Computed values

hexagonal Ti-Cu-Ag compound TiCuAg [P63/mmc, no. 194]
functional: PET-OMAD-S (machine-learned potential)
V/N: 14.6 A^3/atom

monoclinic AlIn2B2As5 [Cm, no. 8]
functional: DFT-HSE06
formation enthalpy: -0.10 eV per atom